{"formula": "α-MgCl2", "case": "+1.2% biaxial strain in the (0001) plane", "xc": "MACE-MPA-0+D3(BJ) (machine-learned potential)", "strain energy E_s [meV per atom]": 1.849, "avg. in-plane stress (+ = tension) [GPa]": 1.099}
{"formula": "Al3ScN4", "sg": "#215", "case": "+0.8% uniaxial strain along [110]", "xc": "PET-MAD-S 1.6+D3(BJ) (machine-learned potential)", "strain energy E_s [meV per atom]": 0.527, "uniaxial stress (tension positive) [GPa]": 1.904}
{"formula": "B2 TiZn", "sg": "Pm-3m", "case": "+1.6% biaxial strain in the (001) plane, other dimensions held", "xc": "DFT-PBEsol", "strain energy E_s [meV per atom]": 5.334, "avg. in-plane stress (+ = tension) [GPa]": 4.003}
{"formula": "Zn2SeTe", "sg": "#115", "case": "+1% biaxial strain in the (100) plane", "xc": "DFT-PBEsol", "strain energy E_s [meV per atom]": 1.245, "avg. in-plane stress (+ = tension) [GPa]": 1.068}
{"formula": "Pb6S3Se2Te", "sg": "#10", "case": "-3% uniaxial strain along [100], other dimensions held", "xc": "DFT-PBEsol", "strain energy E_s [meV per atom]": 7.834, "uniaxial stress (tension positive) [GPa]": -3.045}
{"formula": "CuBiSeCl2", "sg": "#63", "case": "+2.4% biaxial strain in the (001) plane", "xc": "rev-vdW-DF2", "strain energy E_s [meV per atom]": 3.035}
{"formula": "SnGe3Si8", "sg": "P3m1", "case": "-2% uniaxial strain along [0001]", "xc": "GFN1-xTB (tight binding)", "strain energy E_s [meV per atom]": 3.557, "uniaxial stress (tension positive) [GPa]": -2.464}
{"formula": "CoSn2", "sg": "#140", "case": "+1.5% biaxial strain in the (001) plane", "xc": "PET-OMat-S (machine-learned potential)", "strain energy E_s [meV per atom]": 5.017, "avg. in-plane stress (+ = tension) [GPa]": 2.807}
{"formula": "Sn2GeSiO8", "sg": "Imm2", "case": "-3.6% biaxial strain in the (001) plane, other dimensions held", "xc": "SevenNet-l3i5+D3(BJ) (machine-learned potential)", "strain energy E_s [meV per atom]": 36.33, "avg. in-plane stress (+ = tension) [GPa]": -16.59}
{"formula": "Sr2AlNbO6", "sg": "#123", "case": "+1.6% biaxial strain in the (001) plane", "xc": "optB88-vdW", "strain energy E_s [meV per atom]": 6.863, "avg. in-plane stress (+ = tension) [GPa]": 5.596}
{"formula": "Ge3Si", "sg": "#166", "case": "+3% shear strain between [11-20] and [1-100]", "xc": "GFN1-xTB (tight binding)", "strain energy E_s [meV per atom]": 2.599, "shear component of the stress tensor [GPa]": 1.168}
{"formula": "RhCo3Ni4Al8", "sg": "#123", "case": "+2.4% uniaxial strain along [001]", "xc": "PET-OMAD-S (machine-learned potential)", "strain energy E_s [meV per atom]": 1.025, "uniaxial stress (tension positive) [GPa]": 1.305}
{"formula": "orthorhombic perovskite BaTiO3", "case": "-1.5% uniaxial strain along [010]", "xc": "PET-OMat-S (machine-learned potential)", "strain energy E_s [meV per atom]": 1.625, "uniaxial stress (tension positive) [GPa]": -2.612}
{"formula": "Cu4OS", "sg": "#215", "case": "+1% uniaxial strain along [111]", "xc": "DFT-PBEsol", "strain energy E_s [meV per atom]": 0.000, "uniaxial stress (tension positive) [GPa]": -0.044}
{"formula": "ZrTe5", "case": "sheet, +1.5% biaxial strain in its plane", "xc": "DFT-PBE", "strain energy E_s [meV per atom]": 3.832, "mean in-plane stress (σ_xx + σ_yy)/2 (negative in compression) [N/m]": 0.928}
{"formula": "GeSi7", "sg": "#160", "case": "-4.5% biaxial strain in the (0001) plane", "xc": "Tersoff (force field)", "strain energy E_s [meV per atom]": 57.05, "avg. in-plane stress (+ = tension) [GPa]": -10.37}